single Ir adatom on 1.5% biaxially tensile-strained Cu(111)
functional: transition-state theory on r2SCAN+rVV10
remark: not checked against measurements; functionals disagree on its spin; only a scale, as the barrier is under 3 kT
site-to-site jump frequency per path along the easiest direction at 25 °C: 7.1e+11 s⁻¹
site-to-site jump frequency per path along the easiest direction at 100 °C: 8.3e+11 s⁻¹
site-to-site jump frequency per path along the easiest direction at 250 °C: 9.9e+11 s⁻¹
site-to-site jump frequency per path along the easiest direction at 400 °C: 1.1e+12 s⁻¹

a single Cu adatom on Ta(110) with Co in a quarter of its top layer
functional: transition-state theory on r2SCAN+rVV10 with PBEsol's prefactor
remark: not checked against measurements; the slab's magnetism may be an artefact; the added element's arrangement is assumed
site-to-site jump frequency per path along the easiest direction at 25 °C: 510 s⁻¹
site-to-site jump frequency per path along the easiest direction at 100 °C: 45000 s⁻¹
site-to-site jump frequency per path along the easiest direction at 250 °C: 7.4e+06 s⁻¹
site-to-site jump frequency per path along the easiest direction at 400 °C: 1.2e+08 s⁻¹

isolated Ge adatom on Mo(110)
functional: transition-state theory on PBEsol with r2SCAN+rVV10's prefactor
remark: the same calculation in r2SCAN+rVV10 missed its lab check on barriers
site-to-site jump frequency per path along the easiest direction at 25 °C: 85 s⁻¹
site-to-site jump frequency per path along the easiest direction at 100 °C: 11000 s⁻¹
site-to-site jump frequency per path along the easiest direction at 250 °C: 2.9e+06 s⁻¹
site-to-site jump frequency per path along the easiest direction at 400 °C: 6.3e+07 s⁻¹

isolated Ru atom adsorbed on Ir(111) covered by two pseudomorphic Rh overlayers
functional: transition-state theory on RPBE with PBEsol's prefactor
remark: not checked against measurements; functionals disagree on its spin; the added element's arrangement is assumed
site-to-site jump frequency per path along the easiest direction at 25 °C: 1.6e+08 s⁻¹
site-to-site jump frequency per path along the easiest direction at 100 °C: 1.2e+09 s⁻¹
site-to-site jump frequency per path along the easiest direction at 250 °C: 1.3e+10 s⁻¹
site-to-site jump frequency per path along the easiest direction at 400 °C: 4.6e+10 s⁻¹

single Mo adatom on a 1-ML pseudomorphic Ir overlayer on Ru(0001)
functional: transition-state theory on PBEsol with r2SCAN+rVV10's prefactor
remark: not checked against measurements; the added element's arrangement is assumed
site-to-site jump frequency per path along the easiest direction at 25 °C: 160 s⁻¹
site-to-site jump frequency per path along the easiest direction at 100 °C: 19000 s⁻¹
site-to-site jump frequency per path along the easiest direction at 250 °C: 4.6e+06 s⁻¹
site-to-site jump frequency per path along the easiest direction at 400 °C: 9.7e+07 s⁻¹

isolated Ru adatom on the bare NiAl(110) surface
functional: transition-state theory on rev-vdW-DF2 with r2SCAN+rVV10's prefactor
remark: the same calculation in r2SCAN+rVV10 missed its lab check on barriers
site-to-site jump frequency per path along the easiest direction at 25 °C: 520 s⁻¹
site-to-site jump frequency per path along the easiest direction at 100 °C: 48000 s⁻¹
site-to-site jump frequency per path along the easiest direction at 250 °C: 8.6e+06 s⁻¹
site-to-site jump frequency per path along the easiest direction at 400 °C: 1.5e+08 s⁻¹

one Ru adatom on the Co(0001) surface biaxially compressed by 1.5%
functional: transition-state theory on r2SCAN+rVV10 with RPBE's prefactor
remark: not checked against measurements; only a scale, as the barrier is under 3 kT
site-to-site jump frequency per path along the easiest direction at 25 °C: 2.4e+11 s⁻¹
site-to-site jump frequency per path along the easiest direction at 100 °C: 3.6e+11 s⁻¹
site-to-site jump frequency per path along the easiest direction at 250 °C: 5.9e+11 s⁻¹
site-to-site jump frequency per path along the easiest direction at 400 °C: 7.7e+11 s⁻¹

isolated Cl adatom on W(110)
functional: transition-state theory on PBEsol with r2SCAN+rVV10's prefactor
remark: the same calculation in r2SCAN+rVV10 missed its lab check on barriers
site-to-site jump frequency per path along the easiest direction at 25 °C: 8.7e+08 s⁻¹
site-to-site jump frequency per path along the easiest direction at 100 °C: 4.8e+09 s⁻¹
site-to-site jump frequency per path along the easiest direction at 250 °C: 3.3e+10 s⁻¹
site-to-site jump frequency per path along the easiest direction at 400 °C: 9.8e+10 s⁻¹